Computed values

bixbyite indium oxide (Ia-3), N dopant on an O site adjacent to a Zn dopant on an In site, charge +3, spin 1/2, on the In site with 6 O at a mean 2.19 Å, about C1 symmetry, nucleus: In with 6 O at 2.12 to 2.31 Å, 3.39 Å from the atom with the most spin by PBEsol on HSE06 geometries (remark: the isotropic part lacks core polarization) -> ¹¹⁵In isotropic hyperfine constant 92.4 MHz, axial component of the ¹¹⁵In hyperfine tensor, (A∥ − a_iso)/2 5.64 MHz